{"compound": "K2NiF4-type Cs₂AgF₄", "space_group": "I4/mmm", "method": "r2SCAN", "bulk modulus B [GPa]": 36}
{"compound": "VPd₂Cu", "space_group": "I4/mmm", "method": "r2SCAN", "bulk modulus B [GPa]": 173}
{"compound": "ScRu₂Ga", "space_group": "P4/mmm", "method": "r2SCAN", "bulk modulus B [GPa]": 184}
{"compound": "YMgPd", "space_group": "P6̄2m", "method": "r2SCAN", "bulk modulus B [GPa]": 76}
{"compound": "Ti₈CN₄", "space_group": "R3̄m", "method": "r2SCAN", "bulk modulus B [GPa]": 206}
{"compound": "La₂GeS₅", "space_group": "P2₁/c", "method": "r2SCAN+rVV10", "bulk modulus B [GPa]": 60}
{"compound": "Ba2ScHfSe6", "space_group": "Fm-3m", "method": "r2SCAN+rVV10", "bulk modulus B [GPa]": 62}
{"compound": "MnGa₂SeS₃", "space_group": "P1", "method": "r2SCAN", "bulk modulus B [GPa]": 43}
{"compound": "Ba₂Mg₃H₁₀", "space_group": "C2/m", "method": "r2SCAN", "bulk modulus B [GPa]": 41}
{"compound": "Sc₂ZrAl₆", "space_group": "P6/mmm", "method": "r2SCAN", "bulk modulus B [GPa]": 98}
{"compound": "CoRh₂GeO₆", "space_group": "R3", "method": "r2SCAN+U", "bulk modulus B [GPa]": 227}
{"compound": "Pt2MnSi", "space_group": "Cmcm", "method": "r2SCAN", "bulk modulus B [GPa]": 185}